Calculated properties

orthorhombic PbSe [#63] by rev-vdW-DF2 → formation energy -0.5 eV per atom; vs measured: PbSe (Fm-3m): formation enthalpy -24.6 kcal/mol, or -0.533 eV/atom (298 K)
monoclinic ordered Cd$_{0.5}$Zn$_{0.5}$O [#8] by BLYP (remark: doubtful: it includes the strain energy of another functional's geometry) → formation energy -1.5 eV per atom
monoclinic InCuBr$_{3}$ [#14] by DFT-LDA → formation energy -0.8 eV per atom
hexagonal Hf$_{3}$Ta$_{2}$Al$_{3}$ [#193] by DFT (PBE) (remark: doubtful: it includes the strain energy of another functional's geometry) → formation energy -0.3 eV per atom
orthorhombic SiC [#51] by LAK (remark: doubtful: it includes the strain energy of another functional's geometry) → formation energy 0.6 eV per atom; vs measured: SiC (β, cubic, F-43m): formation enthalpy -0.338 eV/atom (298 K)
hexagonal BaTiTe$_{3}$ [#194] by MS2 (remark: doubtful: it includes the strain energy of another functional's geometry) → formation energy -1.1 eV per atom
Hf3Si3N8 [R-3m] by DFT (PBE) → formation energy -1.0 eV per atom
Ti2W5 [Fmmm] by RPBE (remark: doubtful: it includes the strain energy of another functional's geometry) → formation energy 0.0 eV per atom
cubic Cs$_{3}$LaBr$_{6}$ [#225] by MS2 (remark: doubtful: it includes the strain energy of another functional's geometry) → formation energy -2.0 eV per atom
4H-ZnSe by r2SCAN meta-GGA → formation energy -0.8 eV per atom; vs measured: ZnSe (zincblende, F-43m): formation enthalpy -163.2 kJ/mol (300 K)
SnMoS4 [P2/m] by rev-vdW-DF2 → formation energy -0.5 eV per atom
In5AlN6 [P3m1] by PET-OMat-S (machine-learned potential) → formation energy -0.1 eV per atom
Co2FeTl [Fm-3m] by DFT (PBE) (remark: doubtful: it includes the strain energy of another functional's geometry) → formation energy 0.4 eV per atom
Cs2Se5 [P212121] by PET-OMat-S (machine-learned potential) → formation energy -0.6 eV per atom
tetragonal BaGeF$_{4}$ [#129] by rev-vdW-DF2 → formation energy -3.1 eV per atom
monoclinic Ru$_{2}$PtPdSi$_{4}$ [#6] by MACE-MPA-0 (machine-learned potential) → formation energy -0.7 eV per atom